N12 gives a neutral Na vacancy (site 2 of 2) in Na2LaYSe4 (space group P2/m) (32-atom cell) (remark: doubtful: the moment doesn't fit the electron count, so bands are partly filled on this k-mesh) a net spin moment of the cell of 0.706 μB and a largest spin moment on one atom of 0.052 μB. MACE-MPA-0 (machine-learned potential) gives YMnGe (space group P4/nmm) (remark: without LO-TO splitting) a highest zone-center phonon frequency of 208 cm-1.